Calculations on CaFeAuP (P4/nmm) with HSE06 hybrid DFT yield a calculated band gap of 0.00 eV.